VWO4 (Pmn21), (010) facet, film thickness 9.4 Å
functional: r²SCAN
surface energy: 1.12 J/m²